Calculated properties

F segregated to the Σ17 (530)[001] symmetrical tilt grain boundary in body-centered cubic Mo, solute concentration per unit boundary area: 1.15 nm⁻² / r²SCAN (remark: this method missed its lab check) / solute segregation energy from its most stable site in bulk Mo to the most favourable segregation site (negative for exothermic segregation) -2.38 eV